First-principles data

Task: estimate the r2SCAN+rVV10 result for Mg adatom on a free-standing 1H-MoTe2 monolayer with a V_Te2 column vacancy (top and bottom Te of the same column missing) (remark: this method missed its lab check; may not be converged).
Answer: energy relative to the free atom (at the transition state for passing through) -0.78 eV, energy relative to bulk Mg (at the transition state for passing through) 1.03 eV and energy relative to an adatom on the pristine sheet (at the transition state for passing through) -0.43 eV